Computed values

Q: What does r2SCAN+rVV10 give for a shorted MIM structure with rhodium-terminated RhAl(001) plates and a (001)-oriented P4mm PbZr0.5Ti0.5O3 insulator (16 cation planes thick, ending in (Zr,Ti)O2 below and PbO above, ordered alloy, CsCl-type RhAl strained to fit the film, abrupt single-domain model, polarized away from the top interface, planes counted from the interface that the polarization points away from) (remark: not checked against measurements; the electrode is strained by up to 5.2%)?
A: The electronic density of states D(E_F) in cation layer 7 is 2.2e-05 per eV per cation, the electronic density of states D(E_F) in cation layer 8 is 2.1e-06 per eV per cation, the electronic density of states D(E_F) in cation layer 9 is 2.5e-06 per eV per cation, the electronic density of states D(E_F) in cation layer 10 is 6.1e-06 per eV per cation, the electronic density of states D(E_F) in cation layer 11 is 1.2e-05 per eV per cation and the electronic density of states D(E_F) in cation layer 12 is 0.00017 per eV per cation.

Task: estimate the r2SCAN+rVV10 result for a short-circuited TaN(111)/Hf0.5Zr0.5O2(001)/TaN(111) capacitor with a polar Pca2_1 film and Ta-terminated electrodes (8 cation planes thick, ordered alloy, rock-salt TaN strained to fit the film, abrupt single-domain model, polarization counted from cubic fluorite, with 1/2 H added for each outermost cation at its top interface, polarized away from the top interface, planes counted from the interface that the polarization points away from) (remark: not checked against measurements).
Answer: electronic density of states D(E_F) in cation layer 7 0.0078 per eV per cation and electronic density of states D(E_F) in cation layer 8 0.18 per eV per cation

Q: What does r2SCAN+rVV10 give for a wurtzite AlN(0001) capacitor with short-circuited Al(111) electrodes (8 cation planes thick, fcc Al strained to fit the film, abrupt single-domain model, polarized from bottom to top, with one N vacancy in the outermost layer at the bottom interface, one per 58 Å², neutral cell, planes counted from the interface that the polarization points away from) (remark: not checked against measurements; an electrode reconstructed)?
A: The electronic density of states D(E_F) in cation layer 7 is 0.0035 per eV per cation and the electronic density of states D(E_F) in cation layer 8 is 0.029 per eV per cation.

Q: What does r2SCAN+rVV10 give for a wurtzite Al0.86B0.14N(0001) capacitor with short-circuited Pt(111) electrodes (fcc platinum constrained to the film's in-plane cell, ordered alloy 8 cationic layers thick with minority cations along zigzag chains, one domain, sharp interfaces, polarization directed away from the electrode next to the first layer) (remark: not checked against measurements; an electrode reconstructed)?
A: The electronic density of states D(E_F) in cation layer 7 is 0.0031 per eV per cation and the electronic density of states D(E_F) in cation layer 8 is 0.0078 per eV per cation.

Q: What does r2SCAN+rVV10 give for a slab of hexagonal wurtzite Al0.67Sc0.33N(0001) in contact on both sides with the (0001) surface of short-circuited cobalt electrodes (8 cation planes thick, ordered alloy with zigzag chains of the rarer cation, hcp Co strained to fit the film, abrupt single-domain model, planes counted from the interface that the polarization points away from) (remark: not checked against measurements; an electrode reconstructed)?
A: The electronic density of states D(E_F) in cation layer 7 is 0.0072 per eV per cation and the electronic density of states D(E_F) in cation layer 8 is 0.027 per eV per cation.

Q: What does r2SCAN+rVV10 give for a shorted capacitor of wurtzite Al0.86B0.14N (0001) between MoSi2(110) electrodes (8 cation planes thick, ordered alloy with zigzag chains of the rarer cation, tetragonal MoSi2 strained to fit the film, abrupt single-domain model, planes counted from the interface that the polarization points away from) (remark: not checked against measurements; an electrode reconstructed)?
A: The electronic density of states D(E_F) in cation layer 7 is 0.0030 per eV per cation and the electronic density of states D(E_F) in cation layer 8 is 0.017 per eV per cation.